[HSE06 on r2SCAN geometries] amorphous InGaZnO4 (cooled at 3 K/ps), Zn atom (bonded to 4 O at 1.93 to 2.13 Å), defect-free, quenched sample 1 (remark: such values missed their lab check; a learned potential made the glass): quadrupole coupling C_Q of ⁶⁷Zn = 27.8 MHz
[HSE06 on r2SCAN geometries] amorphous In-Ga-Zn-O (In:Ga:Zn = 1:1:2), Zn atom (bonded to 4 O at 1.88 to 2.06 Å), defect-free, melt-quenched sample 1 (remark: such values missed their lab check; a learned potential made the glass): quadrupole coupling C_Q of ⁶⁷Zn = 23.7 MHz